When cubic Ti₃Ag intermetallic (Pm3̄m) (+2% biaxial strain in the (001) plane, other dimensions held) is calculated with DFT-PBE, the mean distance to the closest neighbouring atom is 2.926 Å, the smallest first-neighbour distance of silver is 2.926 Å and the longest Ag–neighbour distance in the first coordination sphere is 2.955 Å.
We ran DFT-PBE on monoclinic Ta₁₂Pt₂AgAl intermetallic (P2/m) (on the lattice of Mo12Pt2AgAl) and found that its mean distance to the closest neighbouring atom is 2.568 Å and its avg. NN distance at the Ta site (14 neighbors) is 2.912 Å.
We ran DFT-PBE on rhombohedral calcium lanthanum iron oxide (Ca₂LaFeO₆) (R3̄) (-3.6% biaxial strain in the (0001) plane, other dimensions held) and found that its mean distance to the closest neighbouring atom is 1.980 Å, its smallest first-neighbour distance of iron is 1.850 Å and its longest Fe–neighbour distance in the first coordination sphere is 1.850 Å.
We ran DFT-PBE on monoclinic Sn₂GeSi (Pm) (+1.2% shear strain between [010] and [100]) and found that its mean distance to the closest neighbouring atom is 2.549 Å, its smallest first-neighbour distance of tin is 2.616 Å and its longest Sn–neighbour distance in the first coordination sphere is 2.893 Å.
When HfS2 (P-3m1) (on the lattice of HfSe2) is calculated with PBE+D3(BJ), the mean distance to the closest neighbouring atom is 2.571 Å and the avg. NN distance at the S site (3 neighbors) is 2.571 Å.
When rhombohedral Al₂AsSb (R3m) (+1.5% biaxial strain in the (0001) plane, other dimensions held) is calculated with DFT (LDA), the mean distance to the closest neighbouring atom is 2.523 Å, the smallest first-neighbour distance of aluminum is 2.463 Å and the longest Al–neighbour distance in the first coordination sphere is 2.661 Å.
We ran PBE+D3(BJ) on tetragonal HfSiTe (P4/nmm) (+3% uniaxial strain along [110], other dimensions held) and found that its mean distance to the closest neighbouring atom is 2.746 Å, its smallest first-neighbour distance of tellurium is 2.886 Å and its longest Te–neighbour distance in the first coordination sphere is 2.955 Å.
When CrB-type VB (Cmcm) (+1.5% biaxial strain in the (001) plane, other dimensions held) is calculated with DFT-PBE, the mean distance to the closest neighbouring atom is 2.023 Å, the smallest first-neighbour distance of vanadium is 2.252 Å and the longest V–neighbour distance in the first coordination sphere is 2.375 Å.
We ran DFT-PBE on monoclinic iridium cobalt silicide (IrCo₃Si₄) (Pm) (on the lattice of IrPd3Si4) and found that its mean distance to the closest neighbouring atom is 2.414 Å and its avg. NN distance at the Co site (10 neighbors) is 2.680 Å.
When trigonal CdHgSTe (P3m1) (+1% uniaxial strain along [0001], other dimensions held) is calculated with DFT-PBE, the mean distance to the closest neighbouring atom is 2.657 Å, the smallest first-neighbour distance of cadmium is 2.561 Å and the longest Cd–neighbour distance in the first coordination sphere is 2.813 Å.
We ran DFT-PBE on monoclinic gold iron vanadium oxide (AuFeV₂O₇) (C2) (+1.5% biaxial strain in the (001) plane, other dimensions held) and found that its mean distance to the closest neighbouring atom is 1.787 Å, its smallest first-neighbour distance of vanadium is 1.684 Å and its longest V–neighbour distance in the first coordination sphere is 1.811 Å.
When orthorhombic TaMo intermetallic (Cmmm) (on the lattice of WMo) is calculated with DFT-PBE, the mean distance to the closest neighbouring atom is 2.749 Å and the avg. NN distance at the Ta site (8 neighbors) is 2.749 Å.